Calculated properties

Calculations on MoO3 (P4/nmm) with CHGNet 0.3.0 (machine-learned potential) yield a polycrystalline shear modulus in the Voigt-Reuss-Hill approximation of 48.32 GPa, a modulus of elasticity (Hill average) of 124.0 GPa, a c11 of 216.1 GPa, a c12 of 123.2 GPa, a c13 of 59.69 GPa and a c33 of 83.94 GPa.